At the r2SCAN level, Heusler InMnPd2 shows a largest local moment of 4.22 Bohr magnetons, a Js of 0.80 T and a Fermi-level spin polarization magnitude of 18 %. In the lab, it shows an ordered moment of 4.3 μB (cubic, for Mn, 4.2 K).
At the r2SCAN level, LaCoBr (P-3m1) (remark: the magnetic order is undecided) shows a largest local moment of 1.73 Bohr magnetons, a Js of 0.15 T, a Fermi-level spin polarization magnitude of 30 % and a min(E_non-FM) − EFM of 0.0 meV per magnetic atom.